Cohesive energy: calculated and measured

body-centered cubic V. Measurements give 5.33 eV per atom (sublimation energy) and 514.2 kJ/mol, or 5.329 eV per atom (enthalpy of atomisation). Calculations give 4.67 eV/atom with DFT-r2SCAN, 5.38 eV/atom with DFT-PBE and 4.93 eV/atom with r2SCAN+rVV10.

zinc-blende ZnSe. In the lab it is 125 kcal/mol, or 2.71 eV per atom and 2.58 eV per atom (bulk 3D crystal). Calculations give 2.88 eV/atom with AFQMC, on the r2SCAN structure, 2.58 eV/atom with DFT-PBE and 2.85 eV/atom with DFT-r2SCAN.

CdI2-type GeI2 (P-3m1). Measurements give 2.31 eV per atom (heats of formation). Calculations give 2.63 eV/atom with r2SCAN+rVV10, 2.573 eV/atom with AFQMC and 2.44 eV/atom with DFT-r2SCAN.

bcc K. Experiment gives 90 kJ/mol, or 0.933 eV per atom (0 K). Calculations give 0.92 eV/atom with r2SCAN+rVV10 and 0.85 eV/atom with DFT-r2SCAN.

tetragonal spinel Mn3O4. Measurements give 3226.6 kJ/mol, or 4.7774 eV per atom (enthalpy of atomisation at 298 K). Calculations give 5.09 eV/atom with DFT-r2SCAN, 5.07 eV/atom with DFT-PBE and 4.51 eV/atom with RPA, on the r2SCAN+U structure.

zincite (ZnO). In the lab it is 174 kcal/mol, or 3.77 eV per atom, 173.8 kcal/mol, or 3.768 eV per atom, 3.76 eV per atom (wurtzite) and 728.18 kJ/mol, or 3.7735 eV per atom (standard enthalpy of atomisation at 298 K). Calculations give 3.79 eV/atom with DFT-r2SCAN, 3.54 eV/atom with DFT-PBE and 3.815 eV/atom with AFQMC.

alpha-AlF3 (R-3c). Experiment gives 5.35 eV per atom (heats of formation), 2067.5 kJ/mol, or 5.3571 eV per atom (298 K, enthalpy of atomisation at 298.15 K) and 510 kcal/mol, or 5.53 eV per atom (298 K). Calculations give 5.51 eV/atom with r2SCAN+rVV10, 5.43 eV/atom with DFT-r2SCAN and 5.25 eV/atom with DFT-PBE.

alpha-MnS. In the lab it is 185 kcal/mol, or 4.01 eV per atom (six-coordinate structure). Calculations give 4.36 eV/atom with r2SCAN+rVV10, 3.9 eV/atom with DFT-PBE and 4.17 eV/atom with DFT-r2SCAN.

α-MoO3 (Pnma). Experiment gives 5.5367 eV per atom (rhombic, 0 K) and 2136 kJ/mol, or 5.535 eV per atom (orthorhombic, atomization energy at 0 K). Calculations give 5.58 eV/atom with DFT-r2SCAN, 5.31 eV/atom with RPA, on the r2SCAN+rVV10 structure and 5.4 eV/atom with diffusion Monte Carlo, on the r2SCAN+rVV10 structure.

alpha-quartz GeO2. In the lab it is 4.9094 eV per atom (hexagonal, 0 K). Calculations give 5.05 eV/atom with r2SCAN+rVV10, 4.95 eV/atom with DFT-r2SCAN and 4.91 eV/atom with DFT-PBE.

FeBr2 (P-3m1). Experiment gives 3.09 eV per atom (heats of formation). Calculations give 3.16 eV/atom with DFT-r2SCAN and 3.33 eV/atom with r2SCAN+rVV10.

orthorhombic NaClO4 (Cmcm). Measurements give 2.818 eV per atom. Calculations give 3.06 eV/atom with DFT-PBE, 2.94 eV/atom with DFT-r2SCAN and 3.02 eV/atom with r2SCAN+rVV10.

rock-salt ZrN (Fm-3m). Experiment gives 7.52 eV per atom (NaCl type), 335 kcal/mol, or 7.26 eV per atom and 7.48 eV per atom (NaCl type). Calculations give 7.18 eV/atom with DFT-r2SCAN, 7.41 eV/atom with r2SCAN+rVV10 and 7.47 eV/atom with DFT-PBE.

ScI3 (R-3). Experiment gives 3.23 eV per atom (heats of formation). Calculations give 3.4 eV/atom with diffusion Monte Carlo on cohesion (with LDA's fixed nodes), 3.31 eV/atom with the RPA on formation and cohesion (on r2SCAN's orbitals) and 3.58 eV/atom with r2SCAN+rVV10.

Te (P3121). In the lab it is 47 kcal/mol, or 2.04 eV per atom and 46 kcal/mol, or 1.99 eV per atom (0 K). Calculations give 2.27 eV/atom with DFT-r2SCAN and 2.38 eV/atom with AFQMC on cohesion (with the RPA's size correction).

calcite CaCO3 (R-3c). Measurements give 2849.3 kJ/mol, or 5.9062 eV per atom (298 K, enthalpy of atomisation at 298.15 K), 2850 kJ/mol, or 5.908 eV per atom (standard enthalpy of atomisation) and 5.916 eV per atom. Calculations give 6.17 eV/atom with r2SCAN+rVV10, 6.1 eV/atom with DFT-PBE and 5.98 eV/atom with diffusion Monte Carlo on cohesion (with LDA's fixed nodes).